1. SrIn2S4 (Fddd), In on Sr's site, site 16f at 0.12 0.37 0.12: r2SCAN+rVV10 with HSE06 band edges transition level above valence band (+1/0) 1.47 eV, transition level below conduction band (+1/0) 1.75 eV, transition level above valence band (0/-1) 1.80 eV, transition level below conduction band (0/-1) 1.41 eV
2. beta-carborundum, (B_Si + C_Si) complex: HSE binding energy (positive if they attract) (B_Si(+1) + C_Si(0) → B_Si–C_Si(+1)) 0.90 eV, binding energy (positive if they attract) (B_Si(0) + C_Si(0) → B_Si–C_Si(0)) 0.47 eV, binding energy (positive if they attract) (B_Si(-1) + C_Si(0) → B_Si–C_Si(-1)) -0.05 eV
3. Sr4Ir6O19 (I23, no. 197), (100) surface plane, top layer 2 O, then IrO2: r²SCAN outer atoms move out from slab middle (O) -0.10 Å
4. Cu2ZnIn2S5 (Cm, no. 8), point defect Cr_Zn: r2SCAN with HSE06 band edges unpaired electrons (charge +1) 3, unpaired electrons (charge 0) 4
5. monoclinic hafnium(IV) oxide (P2_1/c, no. 14), (C_O + Li_i) complex: r²SCAN (remark: at or just beyond a band edge in HSE06) transition level above valence band (-1/-3) 5.02 eV
6. CaP4 (P2_1/c, no. 14), (001) surface plane, top layer P, then P and P, from the bulk band edges: r²SCAN ionization energy 5.21 eV
7. iodine dioxide fluoride (P2_12_12_1, no. 19), (100) surface plane, top layer F, then I and O: r2SCAN+rVV10 calculated gap at face 3.39 eV
8. Sr4Ta2O9 (P63/m), V on Ta's site: r2SCAN with HSE06 band edges (remark: further charges may be stable) transition level above valence band (+1/0) 1.21 eV, transition level below conduction band (+1/0) 4.68 eV, transition level above valence band (0/-1) 3.99 eV, transition level below conduction band (0/-1) 1.90 eV, transition level above valence band (-1/-2) 5.01 eV, transition level below conduction band (-1/-2) 0.88 eV
9. CuAl (P2_1/m, no. 11), (001) surface plane, top layer Al, then Cu: r²SCAN mean surface energy 1.69 J/m², mean tensile surface stress averaged over directions 2.6 N/m
10. V3IBr7 (Cm): r2SCAN+U+rVV10 site moments (I) -0.03 μB
11. bismuth silicon oxide (I23, no. 197), point defect N_O, 8c (0.2, 0.2, 0.2): r2SCAN with HSE06 band edges (remark: further charges may be stable) zero phonon line (electron capture at charge 0) 2.63 eV, relaxation energy (electron capture at charge 0) 0.98 eV, mean phonon energy (electron capture at charge 0) 33 meV, lower bound on the Huang Rhys factor (electron capture at charge 0) 29.7, classical barrier to nonradiative capture (electron capture at charge 0) 0.69 eV, emission peak if radiative (electron capture at charge 0) 1.65 eV
12. beta-Mn2V2O7 (C2/m), (010) surface, ending in Mn over 2 O: r2SCAN+U surface energy 0.72 J/m²